{"compound": "Ru(0001), with a quarter layer of O in hcp hollows (2×2)", "system": "surface Ru atom (bonded to O and 9 Ru, and to 2 C of the adsorbate; 0.9 Å below the adsorbate-free surface's top heavy atom; one of 2 alike) beside the adsorbed product of the step Ru(EtCp)2 → Ru(EtCp)* + EtCp*, coverage 0.99 per nm²", "method": "RPBE ΔSCF on r2SCAN+rVV10 geometries", "remark": "its lab check passed, but had no case like this; the product may have lower forms", "Ru 3d5/2 binding energy (referenced to the Fermi level, calibrated to one measured line) [eV]": 280.10, "XPS chemical shift of Ru 3d5/2 from the substrate component [eV]": 0.10}